Calculated properties

amorphous 2:1:2 indium-gallium-zinc oxide, Zn atom (bonded to 4 O at 1.93 to 2.05 Å), quenched, defect-free, sample ID 4
functional: r2SCAN with semicore states
remark: such values missed their lab check; a learned potential made the glass; the sign means little, as η is near 1
⁶⁷Zn quadrupolar coupling constant C_Q: -18.1 MHz

hafnon (hafnium silicate), hydrogen interstitial adjacent to a fluorine substitutional on oxygen (H_i–F_O), charge 0, C1 symmetry, local vibrational mode: the highest of 4, mainly a stretch of Si-H
functional: r2SCAN
1D anharmonic fundamental frequency along this mode: 2297 cm-1
anharmonic first-overtone frequency: 4535 cm-1
anharmonic fundamental frequency with H replaced by D: 1663 cm-1
anharmonic H/D frequency ratio: 1.381
relative frequency shift due to anharmonicity Δν_anh/ν_harm: -2.5 %

two-dimensional α-type In2Se3 monolayer, under -2% biaxial strain, homogeneous polarization switching with fixed lattice constants
functional: PBEsol
remark: not checked against measurements
switching barrier: 24.17 meV per 5-atom cell

Ta2 cluster on Cu(111), most favorable adsorption geometry found, cluster unreacted with the surface
functional: r2SCAN+rVV10
remark: this method missed its lab check
binding energy per atom relative to isolated adatoms (positive = bound): 1.16 eV
energy cost of splitting off one atom as an isolated adatom: 2.31 eV
formation energy per atom relative to the bulk metal: 3.07 eV
E_bind per atom, free-atom reference (positive = stable): 5.23 eV

Rh3Te4 (C2/m), r²SCAN geometry, b < c < a setting
functional: PBEsol
average carrier speed at the Fermi level: 4.78 ×10⁵ m/s

N on O's site in amorphous In-Zn oxide (In:Zn = 5:1), charge +1, as N bonded to an O, with O bonded to In at 2.11 Å, In at 2.55 Å, In at 2.59 Å, and N bonded to Zn at 2.00 Å, In at 2.15 Å, In at 2.21 Å
functional: r2SCAN
remark: a learned potential made the glass
r(O–N): 1.501 angstrom
maximum harmonic wavenumber ν̃_max of the defect atoms, host held fixed: 830 cm-1
QTAIM charge of that O atom: -0.86 e
QTAIM charge of that N atom: -0.91 e

V3B4 (Immm)
functional: PBEsol + Boltzmann transport
remark: the same calculation in r2SCAN missed its lab check
a-axis electron mean free path at 295 K, ρλ/ρ_ph: 10.0 nm
λ_b at 295 K, electron mean free path from (ρλ)_b/ρ_ph,b: 9.69 nm
electron mean free path λ along c at 295 K, from the ρλ product and the phonon-limited resistivity: 10.4 nm
λ_e along a (current-weighted, T = 295 K): 10.7 nm
λ_e along b (current-weighted, T = 295 K): 10.5 nm
λ_e along c (current-weighted, T = 295 K): 11.2 nm

amorphous In-Ga-Zn oxide (In:Ga:Zn = 4:2:3), Ga atom (bonded to 4 O at 1.83 to 1.90 Å) (the higher in coupling of 2 such), defect-free, quenched sample 3
functional: HSE06 on r2SCAN geometries
remark: such values missed their lab check; a learned potential made the glass; the sign means little, as η is near 1
⁷¹Ga quadrupole coupling C_Q (eQV_zz/h): 17.7 MHz

Si dangling bond (three O back bonds) near the SiO2/Si(001) interface (model 3), 3.6 Å into the amorphous SiO2 from interface 2, total charge +1, reaction: Si-H + H on an anion → bare Si + H2
functional: HSE06
remark: one path at one site in one model; this method missed its lab check
ΔE‡ (forward): 0.75 eV
reverse activation energy: 0.33 eV
reaction energy, ΔE: 0.42 eV

zinc-blende SiGe, oxygen interstitial (O_i), an ordered alloy, charge 0, Cs symmetry, atom: the defect's O, with 1 Si and 1 Ge as neighbours
functional: r2SCAN
highest single-atom vibrational wavenumber with all other atoms frozen: 923 cm-1
ν̃_E (intermediate-stiffness axis, all other atoms fixed): 297 cm-1
Einstein-oscillator wavenumber ν̃_E for one atom vibrating along its axis of smallest force constant in an otherwise rigid lattice: 125 cm-1

α-AlF3(01-12) with an added AlF3 monomer, reaction Al* + 3 F* + 3 HCl(g) → AlCl3(g) + 3 HF(g) at the added Al atom (originally bonded to 5 F), 1.92 nm² supercell
functional: ωB97M-V//r2SCAN+rVV10
remark: r2SCAN+rVV10 missed its lab check on which materials etch
ΔE_rxn per atom removed (overall reaction): 3.97 eV

amorphous HfO2 with 6.7 OH per nm², HfCl4 adsorbed on a full inhibitor layer of butanethiol (bound by BuSH + OH* → C4H9S* + H2O; 3.3 per nm²), 1.19 nm² cell
functional: transition-state theory on r2SCAN+rVV10
remark: not checked against measurements; one patch of a glass that a learned potential made; with estimated vibrations
k_B T² d ln k_des/dT for molecular desorption at 250 °C: 1.48 eV
log₁₀ of the Arrhenius prefactor for desorption of the intact molecule, in s⁻¹, at 250 °C: 18.2
log10 of the rate coefficient for molecular desorption in s⁻¹ at 150 °C: 0.5
log10 of the rate coefficient for molecular desorption in s⁻¹ at 250 °C: 3.9
log10 of the rate coefficient for molecular desorption in s⁻¹ at 350 °C: 6.2

gaseous CH2CCHCCH, 10 Pa in N2 diluent (100 Pa)
functional: unimolecular rate theory on CCSD(T)//PBE0-D3(BJ)
remark: the same calculation in ωB97M-V missed its lab check on main-group rates; faster routes may be missing
log k upper limit (base 10, k in s⁻¹) for total one-step unimolecular decomposition at 100 °C: -32.3
log k upper limit (base 10, k in s⁻¹) for total one-step unimolecular decomposition at 200 °C: -21.9
log k upper limit (base 10, k in s⁻¹) for total one-step unimolecular decomposition at 300 °C: -15.2
log k upper limit (base 10, k in s⁻¹) for total one-step unimolecular decomposition at 400 °C: -10.4
lower bound on the temperature at which the total one-step unimolecular decomposition rate reaches 0.01 s⁻¹: 695 °C

gas-phase dissociative ionization e⁻ + InMe(O2CH) → In(O2CH)⁺ + CH3 + 2 e⁻
functional: ωB97M-V//ωB97X-D3(BJ)
remark: not checked against measurements
thermodynamic threshold (T = 0 K): 9.84 eV

the gas-phase dissociative ionization e⁻ + CHClI → CHCl + I⁺ + 2 e⁻
functional: B2GP-PLYP-D3(BJ)//ωB97X-D3(BJ)
remark: not checked against measurements; a ground state's spin is unsure
thermodynamic threshold (T = 0 K): 12.69 eV

lone Ru adatom on 1.5% biaxially compressed Mo(110)
functional: transition-state theory on r2SCAN+rVV10
remark: not checked against measurements
adatom hop rate per path along the easy diffusion direction at 25 °C: 0.67 s⁻¹
adatom hop rate per path along the easy diffusion direction at 100 °C: 220 s⁻¹
adatom hop rate per path along the easy diffusion direction at 250 °C: 160000 s⁻¹
adatom hop rate per path along the easy diffusion direction at 400 °C: 6.1e+06 s⁻¹

gas-phase dissociative ionization e⁻ + ZrCl(OMe)3 → ZrCl(OMe)2⁺ + OCH3 + 2 e⁻
functional: B2GP-PLYP-D3(BJ)//ωB97X-D3(BJ)
remark: not checked against measurements
thermodynamic threshold (T = 0 K): 11.39 eV

TiN(111), with a full layer of O in the places of the next N, and H on one O in three, reaction O-H* + HfCp(NMe2)3 → O-Hf(C5H5)(NMe2)2* + HNMe2 (with further changes of bonds; HfCp(NMe2)3 = (cyclopentadienyl)tris(dimethylamido)hafnium), 0.93 nm² cell, gas at 10 Pa
functional: transition-state theory on rev-vdW-DF2//r2SCAN+rVV10
remark: this method missed its lab check on sticking probabilities; an upper limit; crowded by its periodic images; no saddle was found; other bonds change too
log10 of the net rate per site in s⁻¹ at 150 °C, for this reaction in the absence of competing ones: 4.1
log10 of the net rate per site in s⁻¹ at 250 °C, for this reaction in the absence of competing ones: 4.1
log10 of the net rate per site in s⁻¹ at 350 °C, for this reaction in the absence of competing ones: 4.0
log10 of the net rate per site in s⁻¹ at 450 °C, for this reaction in the absence of competing ones: 4.0

process AlH2F(g) + e⁻ → AlH2(g) + F⁺(g) + 2e⁻
functional: CCSD(T)//ωB97X-D3(BJ)
remark: not checked against measurements
thermodynamic threshold (T = 0 K): 24.17 eV

gas-phase dissociative electron attachment e⁻ + Mo(cod)(CO)2 → Mo(CO)2⁻ + cod, cod: 1,5-cyclooctadiene
functional: ωB97M-V//ωB97X-D3(BJ)
remark: not checked against measurements
thermodynamic threshold (T = 0 K): 1.76 eV

alpha-quartz SiO2 (P3221), Sb on Si's site, in its lowest form at each charge
functional: HSE06
remark: not checked against measurements
min eig(P_ij), elastic dipole tensor, q = +1, E_F − E_VBM = 0 (positive for expansion): -2.0 eV
intermediate principal value of the force dipole tensor (elastic dipole, positive for dilation of the crystal) in the +1 charge state, E_F at the valence band top: 0.9 eV
maximum principal elastic dipole, charge +1, E_F − E_VBM = 0 (positive for expansion): 2.1 eV

N-for-Se substitution in a freestanding 1T-phase HfSe2 monolayer
functional: r2SCAN+rVV10 + spin-orbit coupling
remark: a shallow level, mostly set by the cell's size; depends on the cell's size; such values missed their lab check
(−1/0) defect level above the top of the valence band: 0.15 eV
(−1/0) defect level below the bottom of the conduction band: 0.63 eV
vacuum-referenced (0/-1) charge transition level: -5.56 eV

the gas-phase dissociation Hf(NMe2)2(NEtMe) → Hf(NMe2)(NEtMe) + NMe2
functional: B2GP-PLYP-D3(BJ)//ωB97X-D3(BJ)
remark: not checked against measurements
bond dissociation energy (BDE) at 0 K: 3.86 eV

P21/c-phase ZrO2 with 3.12% of the cation sites taken by Ga and 1.56% of the anion sites taken by F, zero stress, one Zr31GaO63F special quasirandom structure (SQS)
functional: r2SCAN+rVV10
CN_eff(F): 3.0
average first-shell bond length of F: 2.240 angstrom